{"formula": "SiO₂ (silicon dioxide)", "case": "primary Si recoil, α-quartz lattice, CN = 4 (O), N_atoms = 180, T = 0 K, angle of recoil to [101̄0] ≈ 3°, to an outward bond vector = 50°, impact parameter b = 1.0 Å for O at 4.0 Å along the recoil direction, E_PKA = 35.7 eV, single run", "xc": "r²SCAN molecular dynamics", "kinetic energy of the primary knock-on atom at 3.59 fs [eV]": 30.41, "kinetic energy of the primary knock-on atom at 5.07 fs [eV]": 27.45, "kinetic energy of the primary knock-on atom at 7.4 fs [eV]": 24.63, "kinetic energy of the primary knock-on atom at 10.78 fs [eV]": 22.15, "kinetic energy of the primary knock-on atom at 16.22 fs [eV]": 17.25, "kinetic energy of the primary knock-on atom at 24.63 fs [eV]": 9.26}
{"formula": "WSe₂ (tungsten(IV) selenide)", "case": "primary W recoil, 2H polytype (6 Se neighbours), 150-atom box at 0 K on the r2SCAN+rVV10 lattice, knock-on velocity parallel to [-1 0.5 0.5 0.29], 24° from head-on at a bonded neighbour, clearing the Se atom 2.3 Å ahead by 1.0 Å, single 35.7 eV knock-on run", "xc": "r²SCAN molecular dynamics", "kinetic energy of the primary knock-on atom at 1056.88 fs [eV]": 0.22, "kinetic energy of the primary knock-on atom at 1589.38 fs [eV]": 0.18}
{"formula": "SiC (carborundum)", "sg": "P6₃mc, hexagonal", "case": "primary C recoil, 4H, [0.45 0.55 -1 0.12] PKA from one of the symmetry-inequivalent sites, CN = 4 (Si), 192-atom box, 0 K, E_PKA = 51.4 eV, 26° off a NN direction, impact parameter b = 0.8 Å for C at 3.0 Å downrange, single run", "xc": "r²SCAN molecular dynamics", "kinetic energy of the primary knock-on atom at 2.35 fs [eV]": 42.67, "kinetic energy of the primary knock-on atom at 3.16 fs [eV]": 34.62, "kinetic energy of the primary knock-on atom at 4.93 fs [eV]": 24.55, "kinetic energy of the primary knock-on atom at 7.04 fs [eV]": 28.97, "kinetic energy of the primary knock-on atom at 10.71 fs [eV]": 22.22, "kinetic energy of the primary knock-on atom at 15.98 fs [eV]": 7.99}
{"formula": "GaN (gallium(III) nitride)", "sg": "P6₃mc, hexagonal", "case": "primary Ga recoil, one trajectory in a 192-atom wurtzite supercell at 0 K, primary knock-on atom bound to 4 N and given 42.8 eV of kinetic energy, impulse approx. 3° from [0001] and 3° from aiming at a bonded neighbour, launch line offset 0.1 Å from the N atom 1.9 Å ahead", "xc": "r²SCAN molecular dynamics", "kinetic energy of the primary knock-on atom at 58.2 fs [eV]": 0.55, "kinetic energy of the primary knock-on atom at 86.02 fs [eV]": 0.68, "kinetic energy of the primary knock-on atom at 129.56 fs [eV]": 0.88, "kinetic energy of the primary knock-on atom at 195.35 fs [eV]": 1.82, "kinetic energy of the primary knock-on atom at 290.55 fs [eV]": 0.26, "kinetic energy of the primary knock-on atom at 434.49 fs [eV]": 0.53}
{"formula": "BN", "case": "recoiling N atom, hexagonal BN structure, bonded to 3 B, 192-atom cell at 0 K, at r2SCAN+rVV10's lattice, kicked about 3° off [0001], 88° from pointing at a bonded neighbour, on a line that passes 0.2 Å from the B atom 3.2 Å ahead, one trajectory after a recoil of 32.6 eV", "xc": "r²SCAN molecular dynamics", "kinetic energy of the primary knock-on atom at 25.64 fs [eV]": 3.93, "kinetic energy of the primary knock-on atom at 39.73 fs [eV]": 3.93, "kinetic energy of the primary knock-on atom at 58.74 fs [eV]": 0.18, "kinetic energy of the primary knock-on atom at 87.69 fs [eV]": 1.24, "kinetic energy of the primary knock-on atom at 132.08 fs [eV]": 0.50, "kinetic energy of the primary knock-on atom at 195.69 fs [eV]": 0.05}
{"formula": "InGaAs2", "case": "recoiling As atom, CuAu-ordered zinc blende structure, bonded to 2 Ga and 2 In, 144-atom cell at 0 K, kicked along [1 -0.15 -0.7], 42° from pointing at a bonded neighbour, on a line that passes 1.1 Å from the As atom 4.2 Å ahead, one trajectory after a recoil of 15.7 eV", "xc": "r²SCAN molecular dynamics", "kinetic energy of the primary knock-on atom at 6.56 fs [eV]": 14.89, "kinetic energy of the primary knock-on atom at 8.38 fs [eV]": 14.41, "kinetic energy of the primary knock-on atom at 12.11 fs [eV]": 13.17, "kinetic energy of the primary knock-on atom at 18.08 fs [eV]": 11.09, "kinetic energy of the primary knock-on atom at 26.76 fs [eV]": 9.82, "kinetic energy of the primary knock-on atom at 40.39 fs [eV]": 8.70}
{"formula": "Si₂N₂O (disilicon dinitride oxide)", "case": "primary Si recoil, sinoite-type, a > b > c, 3 N + 1 O coordinated site, 200 atoms, T = 0 K, PKA direction [0.15 0.22 -1], 48° off the closest bond, passing 0.8 Å from the N atom 3.1 Å ahead, one run with a 61.6 eV recoil", "xc": "r²SCAN molecular dynamics", "kinetic energy of the primary knock-on atom at 37.16 fs [eV]": 3.63, "kinetic energy of the primary knock-on atom at 54.68 fs [eV]": 0.49, "kinetic energy of the primary knock-on atom at 83.12 fs [eV]": 1.16, "kinetic energy of the primary knock-on atom at 123.6 fs [eV]": 1.57, "kinetic energy of the primary knock-on atom at 183.64 fs [eV]": 0.33, "kinetic energy of the primary knock-on atom at 275.7 fs [eV]": 0.09}
{"formula": "InGaZnO₄ (indium gallium zinc oxide)", "case": "primary O recoil, layered Ga/Zn-ordered phase, axes b < a < c, first shell 1 Ga and 3 In, N = 182, 0 K, initial velocity along [-0.93 1 -0.13], 51° from the nearest neighbour bond, O atom 3.3 Å along the track at 0.7 Å impact parameter, one trajectory, recoil energy 20.6 eV", "xc": "r²SCAN molecular dynamics", "remark": "may be off, as a trajectory didn't conserve energy well", "kinetic energy of the primary knock-on atom at 312.97 fs [eV]": 0.02, "kinetic energy of the primary knock-on atom at 470.46 fs [eV]": 0.02}
{"formula": "HfO₂ (hafnium dioxide)", "case": "primary Hf recoil, monoclinic (baddeleyite), β = 99° with a < b < c, 7-coordinated by O, N = 192, T = 0 K, recoil roughly 3° off a bond, away from that neighbour, 16° from the direction to a bonded neighbour, 68° from the c axis, 0.6 Å miss distance from the O atom 2.1 Å ahead, one trajectory, recoil energy 61.6 eV", "xc": "r²SCAN molecular dynamics", "kinetic energy of the primary knock-on atom at 92.54 fs [eV]": 3.59, "kinetic energy of the primary knock-on atom at 139.33 fs [eV]": 0.82, "kinetic energy of the primary knock-on atom at 206.21 fs [eV]": 0.61, "kinetic energy of the primary knock-on atom at 310.59 fs [eV]": 0.19, "kinetic energy of the primary knock-on atom at 464.34 fs [eV]": 0.96, "kinetic energy of the primary knock-on atom at 696.83 fs [eV]": 0.33}
{"formula": "AlAs (aluminium arsenide)", "sg": "F4̄3m, cubic", "case": "primary As recoil, primary knock-on atom with 4 bonds to Al, given 14.3 eV of kinetic energy along [1 0.08 0.09], 55° from head-on with a bonded neighbor, aimed 1.5 Å wide of the Al atom 4.5 Å ahead, one 144-atom simulation at 0 K", "xc": "r²SCAN molecular dynamics", "kinetic energy of the primary knock-on atom at 6.74 fs [eV]": 13.44, "kinetic energy of the primary knock-on atom at 8.65 fs [eV]": 12.95, "kinetic energy of the primary knock-on atom at 12.59 fs [eV]": 11.78, "kinetic energy of the primary knock-on atom at 18.9 fs [eV]": 9.92, "kinetic energy of the primary knock-on atom at 28.21 fs [eV]": 7.80, "kinetic energy of the primary knock-on atom at 41.62 fs [eV]": 5.65}
{"formula": "GaSb (gallium(III) antimonide)", "sg": "F4̄3m, cubic", "case": "primary Ga recoil, E_PKA = 13.1 eV, single run, coordination 4 Sb, 144-atom box, 0 K, recoil angle ≈3° to [100] and 53° to a PKA-to-neighbor bond vector, impact parameter b = 2.0 Å for Sb 4.7 Å ahead", "xc": "r²SCAN molecular dynamics", "kinetic energy of the primary knock-on atom at 59.17 fs [eV]": 7.15, "kinetic energy of the primary knock-on atom at 89.15 fs [eV]": 2.51, "kinetic energy of the primary knock-on atom at 132.81 fs [eV]": 0.08, "kinetic energy of the primary knock-on atom at 198.34 fs [eV]": 0.02, "kinetic energy of the primary knock-on atom at 295.84 fs [eV]": 0.24, "kinetic energy of the primary knock-on atom at 438.34 fs [eV]": 0.18}
{"formula": "GaP", "sg": "F-43m", "case": "recoiling P atom, bonded to 4 Ga, 144-atom cell at 0 K, kicked along [1 0.08 0.09], 55° from pointing at a bonded neighbour, on a line that passes 1.4 Å from the Ga atom 4.3 Å ahead, one trajectory after a recoil of 15.7 eV", "xc": "r²SCAN molecular dynamics", "kinetic energy of the primary knock-on atom at 3.43 fs [eV]": 14.99, "kinetic energy of the primary knock-on atom at 5.78 fs [eV]": 13.83, "kinetic energy of the primary knock-on atom at 8.23 fs [eV]": 12.35, "kinetic energy of the primary knock-on atom at 12.21 fs [eV]": 10.13, "kinetic energy of the primary knock-on atom at 18.13 fs [eV]": 8.18, "kinetic energy of the primary knock-on atom at 26.27 fs [eV]": 7.02}